First-principles data

When monoclinic Si2CO6 (#5) is calculated with PBEsol+D3(BJ) (remark: doubtful: it includes the strain energy of another functional's geometry), the energy of formation is -2.17 eV per atom.
When Co substituting for Fe in Fe (R-3m) (under +4.5% of biaxial strain in the (111) plane, 3.12% Co) is calculated with GGA-PBEsol, the density of states within about 0.4 eV of the Fermi level is 0.901 states/eV per atom, the spin polarisation near the Fermi level is 22.69 %, the net spin moment of the cell is 71.65 μB and the largest spin moment on one atom is 2.360 μB.
We ran GGA-PBE on a 2D sheet of orthorhombic WMoSe4 (#51) (1 layer thick) and found that its electron affinity is 3.65 eV.
We ran DFT-LDA on As substituting for S (site 2 of 4) in InGa3S4 (P3m1) (1 in 16) and found that its calculated widest gap near the Fermi level is 0.597 eV and its calculated gap between filled and empty levels is 0.000 eV.